Relaxed structures from a DFT study of these cases:
- a Si dangling bond (backed by three Si) with B in place of the Si near the interface of HfSiO4 on Si(001)
- a Si dangling bond (backed by three Si) near the interface of HfSiO4 on Si(001)

They can include metastable forms and reference structures, such as a clean host or a free molecule. Learned potentials proposed many of the starting structures, and made any amorphous part.

A periodic cell (BH3Hf19O88Si122, charge -2), relaxed in r2SCAN:
233
Lattice="10.8885 0 0 0 10.8885 0 -1.2979 0.0441 32.6726" pbc="T T T"
O 3.57 6.836 0.03
O 9.214 1.43 0.117
O 1.191 3.936 0.054
Si 4.855 5.85 0.437
Si 0.24 5.223 0.466
Si 5.769 10.112 0.542
Si 8.077 2.497 0.637
Si 10.27 0.295 0.667
Si 2.263 2.891 0.76
Si 2.547 7.938 0.751
B 7.235 8.805 1.082
Si 9.299 4.194 1.724
Si 6.512 7.053 1.709
Si 6.458 1.231 1.764
Si 8.997 9.489 1.762
Si 3.839 9.555 1.849
Si 3.84 4.194 1.893
Si 0.987 1.391 2.021
Si 1.079 6.737 2.063
Si 7.846 5.55 3.031
Si 5.171 2.702 3.129
Si 2.438 0.004 3.212
Si 10.482 8.204 3.152
Si 7.845 0.028 3.257
Si 10.554 2.849 3.278
Si 5.102 8.16 3.269
Si 2.487 5.442 3.386
Si 6.539 4.126 4.463
Si 9.166 6.834 4.54
Si 1.025 9.534 4.53
Si 3.781 1.4 4.561
Si 9.197 1.439 4.604
Si 6.476 9.549 4.601
Si 1.055 4.109 4.675
Si 3.793 6.847 4.705
Si 5.125 0.04 5.949
Si 10.589 0.048 5.911
Si 7.85 2.805 5.935
Si 5.191 5.444 5.938
Si 10.548 5.505 5.944
Si 2.422 2.722 5.977
Si 2.375 8.215 5.969
Si 7.84 8.183 5.951
Si 1.051 1.369 7.332
Si 6.492 1.42 7.287
Si 3.798 4.11 7.296
Si 9.21 4.138 7.325
Si 6.509 6.815 7.34
Si 1.02 6.854 7.313
Si 3.754 9.579 7.326
Si 9.224 9.566 7.274
Si 7.857 0.037 8.628
Si 2.416 5.485 8.631
Si 2.409 0.033 8.714
Si -0.313 2.758 8.674
Si 5.148 2.764 8.667
Si 7.869 5.479 8.722
Si -0.323 8.22 8.668
Si 5.123 8.195 8.675
Si 3.803 1.414 10.035
Si 9.19 1.387 10.022
Si 1.079 4.13 10.018
Si 3.747 6.832 10.039
Si 6.514 9.567 10.024
Si 6.488 4.11 10.068
Si 9.226 6.872 10.055
Si 1.041 9.541 10.058
Si -0.341 0.022 11.37
Si 5.163 0.05 11.38
Si 7.829 2.716 11.415
Si 2.47 2.797 11.378
Si -0.276 5.504 11.366
Si 5.12 5.49 11.402
Si 2.4 8.18 11.426
Si 7.86 8.21 11.417
Si 1.083 1.392 12.625
Si 9.227 4.131 12.66
Si 3.81 9.571 12.718
Si 6.469 1.367 12.844
Si 3.809 4.137 12.822
Si 1.048 6.82 12.822
Si 6.474 6.848 12.765
Si 9.208 9.577 12.799
Si -0.246 2.772 13.912
Si 2.42 0.056 13.991
Si 7.836 5.417 14.03
Si 5.152 8.264 14.13
Si 5.134 2.759 14.231
Si 2.45 5.491 14.193
Si -0.342 8.193 14.158
Si 7.831 10.881 14.209
Si 9.305 1.47 15.287
Si 1.041 4.045 15.407
Si 9.07 6.836 15.425
Si 1.134 9.587 15.4
Si 3.646 1.39 15.497
Si 3.842 6.891 15.536
Si 6.592 4.086 15.566
Si 6.506 9.501 15.684
Si -0.142 0.221 16.599
Si -0.515 5.309 16.56
Si 5.609 5.889 16.693
Si 8.346 2.984 16.781
Si 2.725 8.539 16.798
Si 4.883 10.801 16.808
Si 2.002 2.458 16.872
Si 7.307 7.549 16.874
O 9.35 4.217 17.251
O 0.884 1.296 17.395
O 3.831 9.655 17.538
H 9.963 10.364 17.617
O 0.308 6.18 17.667
O 5.348 0.827 18.103
O 8.194 2.067 18.103
H 5.227 5.531 18.082
O 2.075 8.203 18.275
O 2.38 2.99 18.363
O 7.62 7.54 18.5
Hf 0.581 7.164 19.292
O 3.15 0.643 19.625
Si 4.782 1 19.6
O -0.311 0.454 19.837
O 9.917 8.562 19.768
Hf 3.194 9.409 19.842
Hf 8.839 1.73 19.941
Hf 1.512 2.09 19.948
O 9.806 5.885 20.007
O -0.121 3.26 20.139
O 4.151 7.728 20.089
O 5.09 2.443 20.237
O 7.518 0.386 20.295
O 4.328 5.04 20.259
O 1.94 6.249 20.32
Hf 8.238 7.29 20.349
O 1.277 9.226 20.331
O 8.319 3.638 20.46
Si -0.225 9.843 20.501
O 5.208 10.536 20.462
Si 9.712 4.388 20.718
Si 3.51 6.367 20.733
Si 4.232 3.611 21.012
O 2.693 3.157 21.083
O 7.603 8.988 21.267
Si 6.627 10.364 21.431
O 7.046 6.225 21.654
O 1.39 0.944 21.888
O 3.178 9.755 22.044
O 9.342 1.658 22.104
O -0.62 9.898 22.064
O 9.966 4.731 22.293
O 3.619 6.57 22.314
O 9.294 7.36 22.351
O 4.897 3.873 22.504
O 6.924 0.567 22.647
O 5.744 9.247 22.602
Si 2.674 0.288 22.708
O 3.843 1.346 22.925
Si 8.031 1.665 23.119
Si 9.661 6.032 23.22
Hf 7.349 8.005 23.191
Hf -0.17 0.385 23.312
Hf 6.548 5.04 23.327
Hf 4.13 8.199 23.314
O 7.338 3.104 23.365
O 5.739 6.965 23.893
O 2.091 7.977 24.025
O 8.251 5.888 24.054
O 1.865 10.884 24.098
Hf 4.599 2.666 24.207
O 0.043 6.181 24.184
O 8.914 0.994 24.352
O 7.857 9.137 24.658
Si 1.347 6.806 24.886
O -0.224 10.013 24.948
O 5.708 1.284 25.017
O 5.638 4.376 25.169
O 2.433 5.64 25.213
O 3.995 9.2 25.163
O 3.03 3.099 25.327
Hf 1.779 9.415 25.736
Hf 8.884 10.316 25.8
Si 2.542 4.369 26.214
O 0.969 7.668 26.203
Si 5.93 1.079 26.585
Si 4.538 9.251 26.701
O 7.467 0.669 26.933
O -1.027 1.165 26.965
O 1.09 4.239 26.95
O 5.683 8.158 27.052
O 5.071 10.718 27.083
Hf 5.733 4.407 27.229
O 1.243 10.651 27.183
O 5.622 2.477 27.293
O 3.609 4.603 27.439
O 9.022 9.155 27.395
O 3.166 9.073 27.515
O 7.66 4.675 27.739
Si 0.245 0.765 27.831
O 1.172 1.99 28.433
O 5.225 6.129 28.625
Si 5.844 7.633 28.606
Hf 8.443 1.073 28.696
Hf 0.631 4.075 28.807
O 9.6 3.171 28.907
Si 8.525 8.861 28.899
Si 8.68 4.567 28.997
O 7.432 7.649 28.968
O 3.584 0.818 29.127
O -0.891 5.575 29.064
O -0.544 0.266 29.186
O 5.281 3.803 29.524
O 7.881 10.233 29.459
Si 2.349 1.674 29.623
O 1.648 5.7 29.642
O 4.961 8.548 29.573
Hf 3.705 5.043 29.714
O 7.184 2.054 29.767
O -1.035 8.482 29.811
Hf 3.417 9.759 29.781
O 2.449 3.293 29.914
O 1.671 8.767 29.983
O 7.748 4.522 30.331
Si 6.564 3.378 30.429
Hf 0.224 7.01 30.449
O 1.617 0.652 30.658
Hf 0.216 10.094 30.783
O 3.986 5.427 31.576
O 3.964 10.147 31.642
O -0.939 6.093 31.721
O 6.098 3.18 31.948
O -1.082 10.807 32.008
O 0.375 8.433 32.084
H 1.678 2.244 32.34

A periodic cell (BH3Hf19O88Si122), relaxed in HSE06:
233
Lattice="10.8885 0 0 0 10.8885 0 -1.2979 0.0441 32.6726" pbc="T T T"
O 1.171 3.942 0.097
O 3.565 6.831 0.083
O 9.218 1.441 0.151
Si 4.838 5.841 0.43
Si 0.228 5.235 0.47
Si 8.079 2.51 0.638
Si 5.708 10.155 0.554
Si 10.271 0.312 0.68
Si 2.529 7.935 0.75
Si 2.254 2.895 0.761
B 7.216 8.812 1.159
Si 9.296 4.201 1.734
Si 6.452 1.25 1.771
Si 6.496 7.021 1.75
Si 9.011 9.496 1.803
Si 3.84 4.185 1.894
Si 3.817 9.548 1.872
Si 0.991 1.395 2.034
Si 1.069 6.741 2.074
Si 5.163 2.704 3.143
Si 7.857 5.541 3.059
Si 2.431 0.009 3.232
Si 10.481 8.191 3.18
Si 7.805 0.034 3.279
Si 10.552 2.853 3.278
Si 5.097 8.185 3.296
Si 2.485 5.44 3.382
Si 6.542 4.113 4.469
Si 1.03 9.527 4.538
Si 3.778 1.401 4.568
Si 9.21 1.423 4.587
Si 9.165 6.828 4.559
Si 6.465 9.556 4.64
Si 1.058 4.106 4.673
Si 3.805 6.827 4.696
Si 10.592 0.036 5.907
Si 7.852 2.78 5.923
Si 5.201 5.432 5.935
Si 10.553 5.498 5.944
Si 5.111 0.046 5.964
Si 2.42 2.72 5.974
Si 2.39 8.208 5.958
Si 7.839 8.178 5.958
Si 1.052 1.361 7.324
Si 6.495 1.413 7.287
Si 3.801 4.102 7.289
Si 9.217 4.118 7.312
Si 1.032 6.843 7.303
Si 6.508 6.808 7.337
Si 3.752 9.569 7.326
Si 9.228 9.562 7.269
Si 7.86 0.029 8.621
Si 2.422 5.476 8.622
Si -0.312 8.212 8.65
Si 2.406 0.024 8.706
Si -0.308 2.746 8.665
Si 5.151 2.76 8.658
Si 7.872 5.462 8.701
Si 5.125 8.187 8.669
Si 3.804 1.406 10.015
Si 9.195 1.378 10.008
Si 1.086 4.118 9.998
Si 3.75 6.824 10.025
Si 9.236 6.856 10.025
Si 1.041 9.532 10.045
Si 6.519 9.557 10.008
Si 6.492 4.101 10.052
Si -0.269 5.493 11.346
Si 5.166 0.043 11.36
Si 7.831 2.707 11.401
Si 2.475 2.788 11.364
Si 5.122 5.481 11.387
Si 2.402 8.173 11.413
Si 7.867 8.197 11.395
Si -0.339 10.902 11.359
Si 1.086 1.386 12.61
Si 9.232 4.122 12.638
Si 6.479 6.839 12.743
Si 3.817 9.564 12.696
Si 6.469 1.359 12.824
Si 3.814 4.129 12.805
Si 1.052 6.806 12.8
Si 9.211 9.563 12.777
Si -0.247 2.765 13.906
Si 2.431 0.05 13.979
Si 7.84 5.408 14.018
Si -0.338 8.176 14.133
Si 5.157 8.254 14.117
Si 5.14 2.754 14.216
Si 2.456 5.483 14.181
Si 7.826 10.866 14.186
Si 9.295 1.453 15.263
Si 1.044 4.043 15.394
Si 9.075 6.828 15.406
Si 1.14 9.563 15.364
Si 3.659 1.388 15.483
Si 3.848 6.883 15.521
Si 6.596 4.08 15.551
Si 6.507 9.495 15.667
Si -0.145 0.192 16.555
Si -0.509 5.311 16.556
Si 5.617 5.885 16.682
Si 8.351 2.97 16.776
Si 2.727 8.538 16.798
Si 4.885 10.797 16.807
Si 1.995 2.44 16.857
Si 7.318 7.547 16.873
O 9.351 4.21 17.208
O 0.888 1.264 17.302
O 3.831 9.653 17.5
H 9.976 10.341 17.587
O 0.299 6.186 17.657
O 5.346 0.813 18.1
O 8.213 2.063 18.094
H 5.23 5.521 18.067
O 2.343 2.961 18.348
O 2.064 8.216 18.257
O 7.638 7.537 18.483
Hf 0.589 7.167 19.291
O 3.158 0.651 19.622
Si 4.789 1.004 19.601
O -0.313 0.454 19.827
O 9.923 8.564 19.764
Hf 3.199 9.424 19.883
Hf 8.84 1.731 19.951
Hf 1.53 2.112 19.991
O 9.818 5.89 20.008
O 4.157 7.74 20.044
O 5.093 2.455 20.218
O -0.11 3.265 20.155
O 7.509 0.401 20.304
O 4.351 5.058 20.253
O 1.962 6.26 20.297
O 1.277 9.221 20.323
Hf 8.247 7.297 20.353
O 8.336 3.644 20.453
Si -0.221 9.847 20.495
O 5.207 10.547 20.471
Si 9.723 4.396 20.724
Si 3.528 6.387 20.712
Si 4.259 3.63 21.005
O 2.719 3.185 21.086
O 7.596 8.991 21.264
Si 6.628 10.37 21.44
O 7.063 6.237 21.66
O 1.398 0.956 21.888
O 3.178 9.766 22.049
O 9.341 1.657 22.105
O -0.608 9.909 22.055
O 9.97 4.743 22.295
O 3.635 6.618 22.287
O 9.299 7.368 22.341
O 4.918 3.881 22.498
O 5.745 9.252 22.613
Si 2.674 0.297 22.713
O 6.931 0.566 22.657
O 3.835 1.356 22.934
Si 8.034 1.667 23.124
Si 9.669 6.047 23.217
Hf 7.356 8.009 23.189
Hf -0.173 0.392 23.309
Hf 6.571 5.041 23.326
Hf 4.144 8.202 23.344
O 7.349 3.107 23.368
O 5.747 6.967 23.893
O 2.102 7.979 24.039
O 8.261 5.908 24.05
O 1.855 10.891 24.092
Hf 4.593 2.682 24.203
O 0.049 6.197 24.18
O 8.923 0.997 24.352
O 7.872 9.131 24.661
Si 1.348 6.813 24.894
O 5.696 1.311 25.026
O -0.223 10.027 24.952
O 5.646 4.384 25.165
O 2.427 5.648 25.235
O 3.961 9.203 25.21
O 3.037 3.115 25.337
Hf 1.749 9.432 25.726
Hf 8.875 10.318 25.8
Si 2.542 4.375 26.226
O 0.97 7.68 26.205
Si 5.927 1.097 26.587
Si 4.523 9.28 26.736
O 7.458 0.665 26.931
O -1.038 1.166 26.985
O 1.098 4.232 26.965
O 5.665 8.187 27.089
O 5.054 10.751 27.091
Hf 5.738 4.422 27.215
O 1.226 10.644 27.201
O 5.653 2.497 27.306
O 9.01 9.171 27.409
O 3.611 4.606 27.454
O 3.177 9.104 27.591
O 7.657 4.696 27.748
Si 0.232 0.762 27.844
O 1.159 1.982 28.455
O 5.217 6.131 28.631
Si 5.829 7.638 28.629
Hf 8.428 1.079 28.693
Hf 0.623 4.068 28.809
O 9.591 3.184 28.907
Si 8.506 8.876 28.903
Si 8.67 4.574 29
O 7.416 7.666 28.989
O -0.896 5.578 29.084
O -0.561 0.277 29.204
O 3.562 0.805 29.172
O 7.873 10.244 29.474
Si 2.328 1.668 29.647
O 5.274 3.809 29.551
O 4.946 8.522 29.625
Hf 3.702 5.036 29.708
O 1.635 5.694 29.66
O 7.188 2.06 29.791
O -1.054 8.488 29.819
Hf 3.399 9.737 29.762
O 2.435 3.289 29.925
O 1.642 8.772 29.997
O 7.744 4.529 30.339
Si 6.565 3.384 30.433
Hf 0.193 7.001 30.426
O 1.589 0.655 30.689
Hf 0.195 10.09 30.781
O 3.986 5.439 31.591
O -0.953 6.101 31.738
O 3.978 10.129 31.661
O 6.107 3.19 31.96
O 0.375 8.424 32.088
O -1.097 10.758 32.056
H 1.655 2.251 32.333

A periodic cell (BH3Hf19O88Si122, charge -1, net moment 1 μB), relaxed in HSE06:
233
Lattice="10.8885 0 0 0 10.8885 0 -1.2979 0.0441 32.6726" pbc="T T T"
O 9.22 1.432 0.149
O 1.176 3.939 0.102
O 3.571 6.83 0.076
Si 0.23 5.228 0.485
Si 4.855 5.846 0.452
Si 8.078 2.495 0.645
Si 5.765 10.105 0.558
Si 10.266 0.289 0.688
Si 2.253 2.892 0.783
Si 2.542 7.935 0.762
B 7.237 8.796 1.07
Si 9.291 4.196 1.736
Si 6.503 7.053 1.725
Si 6.46 1.227 1.776
Si 8.985 9.497 1.781
Si 3.839 4.189 1.906
Si 3.838 9.546 1.869
Si 0.982 1.388 2.04
Si 1.069 6.744 2.078
Si 7.839 5.553 3.04
Si 5.17 2.697 3.138
Si 10.469 8.209 3.162
Si 2.436 10.89 3.224
Si 7.845 0.032 3.273
Si 10.546 2.85 3.285
Si 5.097 8.149 3.284
Si 2.482 5.444 3.391
Si 6.536 4.125 4.464
Si 9.161 6.832 4.543
Si 1.02 9.533 4.533
Si 3.779 1.398 4.563
Si 9.193 1.442 4.606
Si 6.471 9.547 4.602
Si 1.053 4.108 4.673
Si 3.786 6.845 4.708
Si 5.121 0.036 5.944
Si 10.585 0.048 5.905
Si 7.845 2.804 5.933
Si 5.188 5.44 5.931
Si 10.545 5.504 5.939
Si 7.834 8.182 5.946
Si 2.418 2.72 5.97
Si 2.369 8.215 5.966
Si 1.049 1.365 7.323
Si 6.489 1.416 7.278
Si 3.797 4.105 7.286
Si 9.21 4.135 7.318
Si 1.017 6.85 7.306
Si 6.505 6.813 7.33
Si 3.751 9.575 7.318
Si 9.223 9.565 7.263
Si 7.856 0.034 8.614
Si 2.416 5.48 8.618
Si 2.406 0.029 8.703
Si -0.313 2.753 8.662
Si 5.146 2.76 8.654
Si 7.865 5.475 8.707
Si -0.324 8.217 8.654
Si 5.121 8.192 8.663
Si 3.8 1.411 10.016
Si 9.19 1.382 10.004
Si 1.081 4.123 9.997
Si 6.487 4.104 10.049
Si 3.747 6.828 10.02
Si 9.227 6.865 10.033
Si 1.038 9.537 10.042
Si 6.514 9.562 10.004
Si -0.274 5.498 11.346
Si -0.342 0.018 11.357
Si 5.162 0.047 11.36
Si 7.827 2.71 11.399
Si 2.47 2.793 11.365
Si 5.117 5.484 11.385
Si 2.399 8.176 11.411
Si 7.859 8.205 11.399
Si 1.082 1.389 12.611
Si 9.228 4.126 12.639
Si 6.474 6.842 12.743
Si 3.813 9.567 12.695
Si 6.466 1.362 12.823
Si 3.81 4.133 12.806
Si 1.049 6.809 12.8
Si 9.207 9.569 12.778
Si -0.25 2.768 13.907
Si 2.427 0.052 13.98
Si 7.836 5.411 14.018
Si -0.341 8.18 14.134
Si 5.153 8.257 14.118
Si 5.137 2.757 14.217
Si 2.452 5.486 14.183
Si 7.824 10.871 14.189
Si 9.293 1.457 15.266
Si 1.042 4.044 15.398
Si 9.072 6.831 15.407
Si 1.138 9.565 15.367
Si 3.656 1.39 15.485
Si 3.846 6.885 15.523
Si 6.594 4.081 15.553
Si 6.505 9.497 15.669
Si -0.147 0.195 16.558
Si -0.512 5.312 16.557
Si 5.616 5.887 16.684
Si 8.35 2.972 16.78
Si 2.726 8.539 16.8
Si 4.883 10.798 16.808
Si 1.993 2.442 16.862
Si 7.317 7.549 16.876
O 9.348 4.213 17.215
O 0.886 1.266 17.309
O 3.83 9.655 17.508
H 9.974 10.346 17.591
O 0.297 6.186 17.659
O 5.345 0.815 18.102
O 8.214 2.065 18.099
H 5.231 5.525 18.07
O 2.068 8.213 18.262
O 2.344 2.958 18.354
O 7.638 7.535 18.487
Hf 0.591 7.164 19.292
O 3.161 0.648 19.627
Si 4.791 1.002 19.604
O -0.308 0.449 19.83
O 9.928 8.56 19.766
Hf 3.203 9.42 19.883
Hf 8.845 1.726 19.953
Hf 1.532 2.107 19.997
O 9.82 5.885 20.01
O 4.157 7.734 20.054
O 5.096 2.45 20.225
O -0.107 3.262 20.157
O 7.513 0.396 20.302
O 4.353 5.051 20.258
O 1.963 6.254 20.298
O 1.282 9.218 20.328
Hf 8.248 7.291 20.357
O 8.338 3.64 20.452
Si -0.217 9.842 20.5
O 5.212 10.543 20.47
Si 9.724 4.391 20.725
Si 3.528 6.379 20.718
Si 4.262 3.625 21.015
O 2.721 3.182 21.091
O 7.605 8.99 21.264
Si 6.633 10.366 21.44
O 7.067 6.232 21.66
O 1.403 0.951 21.892
O 9.344 1.652 22.104
O 3.184 9.765 22.05
O -0.605 9.903 22.059
O 9.97 4.737 22.296
O 3.633 6.605 22.292
O 9.304 7.364 22.341
O 4.922 3.876 22.506
O 5.753 9.249 22.605
Si 2.679 0.295 22.721
O 6.935 0.566 22.655
O 3.838 1.356 22.939
Si 8.04 1.664 23.125
Si 9.672 6.043 23.216
Hf 7.362 8.008 23.193
Hf -0.168 0.381 23.322
Hf 6.572 5.036 23.341
Hf 4.149 8.201 23.338
O 7.36 3.106 23.368
O 5.753 6.965 23.89
O 2.116 7.975 24.046
O 8.267 5.906 24.053
O 1.86 10.885 24.098
Hf 4.592 2.68 24.22
O 0.058 6.194 24.169
O 8.928 0.995 24.353
O 7.875 9.133 24.66
Si 1.351 6.811 24.894
O 5.695 1.3 25.028
O -0.224 10.022 24.952
O 5.648 4.379 25.167
O 2.426 5.643 25.231
O 3.995 9.214 25.179
O 3.029 3.112 25.339
Hf 1.775 9.42 25.746
Hf 8.882 10.315 25.811
Si 2.538 4.374 26.23
O 0.96 7.675 26.2
Si 5.927 1.088 26.592
Si 4.528 9.271 26.718
O 7.46 0.667 26.934
O -1.04 1.164 26.983
O 1.093 4.237 26.965
O 5.662 8.171 27.072
O 5.063 10.735 27.094
Hf 5.733 4.417 27.24
O 1.224 10.659 27.184
O 5.636 2.489 27.298
O 3.61 4.606 27.45
O 9.011 9.163 27.411
O 3.152 9.096 27.521
Si 0.234 0.767 27.844
O 7.655 4.688 27.753
O 1.158 1.99 28.449
O 5.212 6.135 28.636
Si 5.824 7.642 28.621
Hf 8.433 1.077 28.702
Hf 0.621 4.075 28.815
O 9.591 3.178 28.91
Si 8.509 8.87 28.911
Si 8.671 4.569 29.007
O 7.41 7.668 28.982
O -0.898 5.573 29.084
O -0.555 0.273 29.199
O 3.566 0.819 29.152
O 5.28 3.815 29.539
O 7.876 10.243 29.472
Si 2.331 1.674 29.639
O 4.933 8.547 29.587
Hf 3.696 5.04 29.729
O 1.635 5.697 29.659
O 7.181 2.062 29.775
O -1.053 8.483 29.825
Hf 3.402 9.766 29.805
O 2.435 3.293 29.922
O 1.653 8.779 29.995
O 7.744 4.524 30.341
Si 6.563 3.382 30.438
Hf 0.202 7.006 30.454
O 1.601 0.654 30.674
Hf 0.2 10.092 30.792
O 3.973 5.422 31.596
O -0.944 6.09 31.743
O 3.953 10.15 31.667
O 6.106 3.177 31.958
O -1.08 10.79 32.044
O 0.382 8.424 32.092
H 1.656 2.247 32.353

A periodic cell (BH3Hf19O88Si122, charge -2), relaxed in HSE06:
233
Lattice="10.8885 0 0 0 10.8885 0 -1.2979 0.0441 32.6726" pbc="T T T"
O 9.216 1.424 0.144
O 1.18 3.934 0.096
O 3.573 6.835 0.06
Si 0.233 5.221 0.493
Si 4.853 5.846 0.457
Si 5.765 10.111 0.579
Si 10.267 0.288 0.693
Si 8.08 2.491 0.651
Si 2.254 2.89 0.791
Si 2.545 7.933 0.769
B 7.225 8.808 1.13
Si 9.294 4.191 1.743
Si 6.506 7.049 1.731
Si 6.46 1.23 1.783
Si 8.993 9.49 1.789
Si 3.836 4.193 1.914
Si 3.834 9.549 1.872
Si 0.98 1.388 2.047
Si 1.075 6.738 2.083
Si 7.843 5.548 3.046
Si 5.171 2.7 3.143
Si 10.479 8.204 3.169
Si 2.437 10.891 3.23
Si 7.841 0.028 3.275
Si 10.548 2.848 3.296
Si 5.097 8.154 3.283
Si 2.484 5.442 3.403
Si 6.538 4.125 4.474
Si 1.025 9.533 4.544
Si 3.781 1.398 4.573
Si 9.192 1.44 4.62
Si 9.163 6.831 4.552
Si 6.472 9.545 4.608
Si 1.054 4.108 4.686
Si 3.787 6.844 4.722
Si 10.586 0.048 5.918
Si 7.848 2.807 5.946
Si 5.189 5.442 5.945
Si 5.123 0.037 5.956
Si 2.422 2.719 5.983
Si 10.545 5.506 5.951
Si 2.375 8.214 5.98
Si 7.838 8.18 5.957
Si 1.05 1.366 7.334
Si 6.489 1.418 7.29
Si 3.797 4.107 7.298
Si 9.208 4.139 7.33
Si 6.508 6.812 7.343
Si 1.018 6.854 7.318
Si 3.752 9.579 7.331
Si 9.222 9.565 7.275
Si 7.857 0.036 8.623
Si 2.417 5.484 8.626
Si 2.408 0.033 8.714
Si -0.314 2.756 8.671
Si 5.147 2.762 8.666
Si 7.868 5.477 8.723
Si -0.328 8.22 8.667
Si 5.12 8.192 8.672
Si 3.799 1.413 10.031
Si 9.188 1.383 10.015
Si 1.082 4.128 10.008
Si 3.744 6.829 10.032
Si 6.516 9.566 10.015
Si 6.488 4.109 10.064
Si 9.222 6.869 10.051
Si 1.04 9.541 10.054
Si -0.344 0.022 11.362
Si 5.162 0.049 11.366
Si 7.829 2.711 11.406
Si 2.47 2.797 11.37
Si -0.276 5.501 11.351
Si 5.118 5.49 11.391
Si 2.401 8.179 11.416
Si 7.862 8.21 11.407
Si 1.083 1.391 12.613
Si 9.227 4.13 12.643
Si 6.476 6.845 12.749
Si 3.813 9.571 12.701
Si 6.469 1.36 12.83
Si 3.81 4.137 12.809
Si 1.051 6.812 12.803
Si 9.206 9.578 12.787
Si -0.249 2.773 13.897
Si 2.428 0.056 13.972
Si 7.838 5.414 14.01
Si -0.342 8.188 14.133
Si 5.154 8.264 14.114
Si 5.137 2.758 14.213
Si 2.453 5.49 14.177
Si 7.827 10.875 14.194
Si 9.297 1.466 15.263
Si 1.041 4.048 15.389
Si 9.068 6.835 15.4
Si 1.139 9.579 15.366
Si 3.648 1.392 15.479
Si 6.598 4.086 15.544
Si 3.847 6.89 15.515
Si 6.504 9.499 15.67
Si -0.516 5.312 16.538
Si -0.143 0.21 16.556
Si 5.617 5.888 16.668
Si 1.993 2.451 16.849
Si 8.349 2.982 16.766
Si 2.729 8.544 16.778
Si 4.879 10.801 16.796
Si 7.314 7.547 16.86
O 9.354 4.215 17.217
O 0.883 1.282 17.334
O 3.828 9.658 17.521
O 0.291 6.186 17.65
H 9.976 10.357 17.586
O 5.343 0.822 18.094
O 8.207 2.079 18.095
H 5.229 5.526 18.054
O 2.356 2.969 18.345
O 2.076 8.209 18.251
O 7.635 7.535 18.481
Hf 0.592 7.164 19.271
O 3.16 0.648 19.623
Si 4.79 1.002 19.593
O -0.309 0.452 19.824
O 9.93 8.559 19.758
Hf 3.202 9.413 19.83
Hf 8.844 1.733 19.935
Hf 1.528 2.1 19.96
O 9.819 5.886 20.004
O -0.112 3.259 20.144
O 4.154 7.733 20.058
O 5.094 2.447 20.225
O 7.52 0.396 20.293
O 4.345 5.049 20.257
O 1.957 6.252 20.29
Hf 8.249 7.292 20.337
O 1.286 9.227 20.31
O 8.336 3.642 20.455
Si -0.213 9.844 20.487
O 5.216 10.543 20.456
Si 9.725 4.391 20.716
Si 3.52 6.377 20.714
Si 4.25 3.619 21.007
O 2.712 3.171 21.077
O 7.606 8.989 21.253
Si 6.635 10.366 21.424
O 7.067 6.232 21.653
O 1.398 0.95 21.884
O 3.185 9.763 22.038
O -0.601 9.899 22.047
O 9.345 1.652 22.1
O 9.976 4.737 22.287
O 3.623 6.6 22.29
O 9.301 7.363 22.339
O 4.912 3.873 22.5
O 6.934 0.562 22.644
O 5.755 9.249 22.594
Si 2.676 0.29 22.705
O 3.834 1.353 22.937
Si 8.038 1.662 23.116
Si 9.67 6.04 23.209
Hf 7.358 8.007 23.178
Hf -0.169 0.38 23.306
Hf 6.566 5.038 23.325
Hf 4.14 8.207 23.315
O 7.349 3.1 23.361
O 5.749 6.964 23.875
O 8.265 5.893 24.045
O 2.111 7.972 24.04
O 1.858 10.879 24.086
Hf 4.596 2.675 24.21
O 0.054 6.19 24.165
O 8.922 0.991 24.347
O 7.876 9.124 24.654
Si 1.346 6.809 24.889
O -0.226 10.022 24.943
O 5.7 1.297 25.023
O 5.649 4.378 25.165
O 2.421 5.641 25.23
O 3.998 9.21 25.164
O 3.033 3.112 25.332
Hf 1.776 9.419 25.735
Hf 8.882 10.311 25.801
Si 2.541 4.371 26.226
O 0.954 7.676 26.192
Si 5.928 1.083 26.587
Si 4.524 9.265 26.707
O 7.46 0.659 26.933
O -1.04 1.162 26.983
O 1.098 4.23 26.966
O 5.661 8.168 27.064
O 5.058 10.731 27.084
Hf 5.734 4.412 27.234
O 1.231 10.668 27.166
O 5.639 2.484 27.295
O 3.614 4.604 27.444
O 9.017 9.16 27.405
O 3.146 9.089 27.503
O 7.659 4.681 27.749
Si 0.237 0.763 27.84
O 1.159 1.985 28.452
O 5.215 6.133 28.632
Si 5.826 7.64 28.614
Hf 8.438 1.069 28.699
Hf 0.624 4.071 28.817
O 9.594 3.17 28.908
Si 8.518 8.864 28.906
Si 8.675 4.562 29.004
O 7.413 7.665 28.971
O -0.895 5.565 29.081
O -0.549 0.261 29.193
O 3.57 0.815 29.156
O 5.284 3.811 29.537
O 7.882 10.234 29.469
Si 2.333 1.669 29.642
O 4.938 8.547 29.579
Hf 3.701 5.037 29.733
O 1.638 5.693 29.659
O 7.183 2.057 29.768
O -1.047 8.474 29.822
Hf 3.41 9.767 29.825
O 2.439 3.289 29.92
O 1.662 8.779 30.001
O 7.747 4.517 30.337
Si 6.566 3.374 30.437
Hf 0.21 7.002 30.469
O 1.605 0.649 30.675
Hf 0.2 10.088 30.799
O 3.972 5.422 31.593
O -0.939 6.084 31.745
O 3.965 10.145 31.676
O 6.11 3.17 31.956
O -1.082 10.794 32.04
O 0.378 8.422 32.094
H 1.66 2.247 32.361
